r2SCAN+rVV10 run on MoCl5 adsorbed on Si(100)-(2×1), with one Cl on each dimer atom, coverage 0.85 per nm², intact finished: deformation energy of the surface = 0.00 eV, adsorbate preparation energy = 0.00 eV, interaction energy between the deformed adsorbate and the deformed surface = -0.40 eV, non-local dispersion part of the adsorption energy = -0.29 eV, change in zero-point energy upon adsorption = 0.01 eV, highest harmonic vibrational frequency of the adsorbate = 441 cm-1
r2SCAN+rVV10 run on PhEt adsorbed on α-cristobalite SiO2(101) with 4.9 single silanols per nm², coverage 0.61 per nm², intact finished: deformation energy of the surface = 0.11 eV, adsorbate preparation energy = 0.03 eV, interaction energy between the deformed adsorbate and the deformed surface = -0.83 eV, non-local dispersion part of the adsorption energy = -0.35 eV
r2SCAN+rVV10 run on GaMe3 adsorbed on bare monoclinic HfO2(001), non-dissociative adsorption, θ = 0.95 nm⁻² (remark: the surface is metastable, as it has a lower form) finished: deformation energy of the surface = 0.60 eV, adsorbate preparation energy = 0.98 eV, interaction energy between the deformed adsorbate and the deformed surface = -3.25 eV, non-local dispersion part of the adsorption energy = -0.48 eV
r2SCAN+rVV10 run on EtNH2 adsorbed on bare α-Al2O3(0001), non-dissociative adsorption, θ = 0.73 nm⁻² finished: deformation energy of the surface = 0.32 eV, adsorbate preparation energy = 0.04 eV, interaction energy between the deformed adsorbate and the deformed surface = -2.51 eV, non-local dispersion part of the adsorption energy = -0.25 eV